Calculated properties

Compound	Symmetry	Case	Functional	Formation energy from the elements [eV atom⁻¹]
triclinic CaNbVO6	P-1	P-1 configuration, 67% heteroatomic pairs	r²SCAN	-3.0